According to PET-OMat-S (machine-learned potential), V2NbTa2C5(010) surface (Immm, #71) (6.6-Å-thick slab) has a surface energy of 1.2 J/m². According to DFT-r2SCAN, zinc blende indium(III) antimonide(110) surface (14.1-Å-thick slab) has a surface energy of 0.4 J/m². At the DFT-PBEsol level, the (10-10) surface of AgCu2 (P-3m1) (4.7 Å film) shows a surface energy of 1.4 J/m². At the MACE-MPA-0 (machine-learned potential) level, hexagonal iron(II) selenide(11-20) surface (P6_3/mmc, #194) (7.7-Å-thick slab) shows a surface energy of 0.2 J/m². At the DFT-PBEsol level, the (010) surface of MgYRu (Cmcm) (4.5 Å film) shows a surface energy of 1.4 J/m². According to DFT-PBE, PtPd5Si3(010) surface (Amm2, #38) (16.8-Å-thick slab) has a surface energy of 1.4 J/m². At the DFT (LDA) level, the (0001) surface of α-quartz GeO2 (P3221) (5.7 Å film) (remark: doubtful: it includes the strain energy of another functional's geometry) shows a surface energy of 1.9 J/m². At the DFT-PBEsol level, TaNbO5(010) surface (P2_1/m, #11) (3.8-Å-thick slab) shows a surface energy of 0.6 J/m². According to SevenNet-0 (machine-learned potential), In4GaPAs4(010) surface (Imm2, #44) (6.3-Å-thick slab) has a surface energy of 0.5 J/m². At the PET-MAD-S 1.6 (machine-learned potential) level, MgCdF4(100) surface (Cmmm, #65) (7.0-Å-thick slab) shows a surface energy of 0.7 J/m². At the DFT-PBEsol level, LaCu2(10-11) surface (P6/mmm, #191) (10.5-Å-thick slab) shows a surface energy of 1.0 J/m². At the DFT-PBE level, HfZrSiGe(100) surface (Pmn2_1, #31) (3.8-Å-thick slab) (remark: doubtful: it includes the strain energy of another functional's geometry) shows a surface energy of 1.7 J/m². At the DFT-PBEsol level, Pt2GeSi(010) surface (P2_1/m, #11) (3.6-Å-thick slab) shows a surface energy of 1.1 J/m². At the PET-OMat-S (machine-learned potential) level, FeNiB2(010) surface (Pmc2_1, #26) (11.7-Å-thick slab) shows a surface energy of 2.3 J/m². At the DFT-PBEsol level, Ga3AsSb2(100) surface (Imm2, #44) (6.3-Å-thick slab) shows a surface energy of 0.6 J/m². According to DFT (LDA), MgZnO2(001) surface (I4_1/amd, #141) (4.3-Å-thick slab) (remark: doubtful: it includes the strain energy of another functional's geometry) has a surface energy of 1.2 J/m².